First-principles data

crystal & space group & system & functional & remark & result \\
\hline
Zn$_{4}$SeS$_{3}$ & P$\bar{4}$3m & substitutional silicon impurity at the zinc site (SiZn), alloy with ordered site occupancies & DD-RSH-CAM & - & (0/+2) level relative to the valence band maximum 2.59 eV; (0/+2) level's depth below the conduction band minimum 1.12 eV \\
Si$_{2}$CN$_{4}$ & Aea2 & ruthenium interstitial (Ru$_{\mathrm{i}}$) & r²SCAN with HSE06 band edges & a lower state may be missing; less sure for a partly filled d or f shell; the host's gap may be too narrow & (0/+1) level relative to the valence band maximum 2.37 eV; donor ionization energy (0/+1) 3.40 eV; (-2/0) level relative to the valence band maximum 3.77 eV; (-2/0) level's depth below the conduction band minimum 2.01 eV \\
AlN & - & vacancy–magnesium complex (VAl–MgAl), total magnetization (μB): 1 for q = +1, 2 for q = 0, metastable minimum for q = 0 & DFT-HSE06 & one charge is never the lowest (negative U); the same atoms are lower as another defect; the spin is unsure; may be a broken-symmetry spin state & (0/+1) level relative to the valence band maximum 0.35 eV; donor ionization energy (0/+1) 5.25 eV \\
Cl_ads on the S surface of free-standing monolayer 2H-MoSSe (Janus) & - & - & r²SCAN+rVV10 + spin-orbit coupling & such values missed their lab check & (0/+1) level relative to the valence band maximum 0.36 eV; donor ionization energy (0/+1) 1.23 eV; vacuum-aligned ε(+1/0) -5.45 eV; acceptor ionization energy (-1/0) 1.18 eV; (-1/0) level's depth below the conduction band minimum 0.42 eV; vacuum-aligned ε(0/-1) -4.63 eV \\